Simulation summary

crystal, symmetry, case, method, result, expt.
tetragonal Co2YSi2, I4/mmm, NM calculation, r2SCAN, mass density 6.05 g/cc; atomization energy per atom 5.34 eV per atom; D(E_F) 0.42 per eV per atom, -
orthorhombic RhCoP, Pnma, -, PBE, mass density 9.02 g/cc; energy relative to competing phases 50 meV/atom; atomization energy per atom 5.36 eV per atom; D(E_F) 0.88 per eV per atom, -
tetragonal VRbN2, I-42d, -, PBE, mass density 3.88 g/cc; energy relative to competing phases -129 meV/atom; atomization energy per atom 4.93 eV per atom, -
BaSiF6, R-3m, -, r2SCAN, mass density 4.44 g/cc; energy relative to competing phases -159 meV/atom; atomization energy per atom 5.34 eV per atom, density = 4.279 g/cm³ (listed as specific gravity)
rhombohedral UAs, R-3m, -, PBE, mass density 10.80 g/cc; energy relative to competing phases -62 meV/atom; atomization energy per atom 5.35 eV per atom; D(E_F) 1.34 per eV per atom, "UAs (Fm-3m): cohesive energy = 1046 kJ/mol (heats of formation); UAs (face-centred cubic, Fm-3m): density = 10.77 g/cm³"
orthorhombic Cr2ScK4F12, Imma, -, r2SCAN+U, mass density 3.09 g/cc; energy relative to competing phases 36 meV/atom, -
LiCo2P2, I4/mmm, -, r2SCAN, mass density 5.06 g/cc; energy relative to competing phases -21 meV/atom; atomization energy per atom 4.18 eV per atom; D(E_F) 0.43 per eV per atom, -
monoclinic LiBH4S4, Pc, -, r2SCAN, mass density 1.61 g/cc; energy relative to competing phases -6 meV/atom; atomization energy per atom 3.38 eV per atom, -
orthorhombic MgCl2, Pnnm, NM calculation, PBE, mass density 2.34 g/cc; atomization energy per atom 3.32 eV per atom, "MgCl2 (R-3m): cohesive energy = 1032.4 kJ/mol (298.15 K, atomisation enthalpy at 298 K); MgCl2 (chloromagnesite, R-3m): density = 2.333 g/cm³ (298 K, X-ray diffraction)"
NaYbSi2O6, C2/c, -, r2SCAN, mass density 4.71 g/cc; energy relative to competing phases -7 meV/atom; atomization energy per atom 6.00 eV per atom, -
orthorhombic CaLi2Ge, Pmmn, -, r2SCAN, mass density 2.51 g/cc; energy relative to competing phases -33 meV/atom; atomization energy per atom 2.80 eV per atom; D(E_F) 0.11 per eV per atom, -
tetragonal GdCeAs, I4/mmm, -, r2SCAN, mass density 8.39 g/cc; energy relative to competing phases -4 meV/atom; atomization energy per atom 4.79 eV per atom; D(E_F) 1.25 per eV per atom, -
monoclinic CrAlBi2O6, Pc, -, r2SCAN+U, mass density 8.52 g/cc; energy relative to competing phases 41 meV/atom, -
tetragonal ReGdO4I2, I-4m2, -, r2SCAN, mass density 5.48 g/cc; energy relative to competing phases 26 meV/atom; atomization energy per atom 5.14 eV per atom, -
tetragonal AlFe3La, P4/nmm, -, PBE, mass density 6.19 g/cc; energy relative to competing phases 87 meV/atom; atomization energy per atom 4.56 eV per atom; D(E_F) 0.82 per eV per atom, -
AuTeCl7, P-1, -, r2SCAN+D4, mass density 3.68 g/cc; energy relative to competing phases -16 meV/atom, -